tetragonal Cs2RhClBr5 in I4mm, no. 107; PET-OMat-S (machine-learned potential); volume 35.9 Å^3/atom
orthorhombic HgP2 in Pna21, no. 33, uniaxially strained by +1.5% along [001]; LDA; computed electronic band gap 1.03 eV
tetragonal MoPt2 in I4/mmm, no. 139; PBEsol (remark: doubtful: the cell is unstable against strain in DFT); elastic stiffness coefficient c11 283.4 GPa; elastic stiffness coefficient c12 368.4 GPa; elastic stiffness coefficient c13 193.6 GPa; elastic stiffness coefficient c33 586.7 GPa; elastic stiffness coefficient c44 123.1 GPa
rhombohedral RbYSeTe in R3m, no. 160; r2SCAN; lowest optical phonon frequency at Γ (imaginary shown as negative) 68.82 cm-1; mean κ_lat (T = 300 K) 2.494 W m-1 K-1; basal-plane (⊥ c) lattice thermal conductivity at T = 300 K 2.915 W m-1 K-1; κL along the c axis at 300 K 1.654 W m-1 K-1; mean κ_lat of the monoisotopic crystal at T = 300 K 2.522 W m-1 K-1
trigonal TlGa3Al2As6 in P3m1, no. 156; rev-vdW-DF2 (remark: doubtful: it includes the strain energy of another functional's geometry); formation enthalpy -0.25 eV/atom
rhombohedral InGaNAs in R3m, no. 160, ε_biax = -2% in the (0001) plane; HSE06; mean biaxial stress (tension positive) -3.699 GPa
cubic Cu2ZnPd in Fm-3m, no. 225; rSCAN; density of states within about 0.4 eV of the Fermi energy 0.308 states/eV per atom
tetragonal MnAu2 in I4/mmm, no. 139; r2SCAN; D_calc 14.85 g cm⁻³; average distance from each atom to its closest neighbor 2.777 Å; length of lattice vector a 3.391 Å; unit-cell edge length c 8.732 Å; average Mn-site bond length (12 nearest neighbors) 2.911 Å; vs measured: density 15.33 g/cm³ (body-centred tetragonal, powder, Debye-Scherrer X-ray diffraction), a = 3.369, c = 8.756 Å (tetragonal)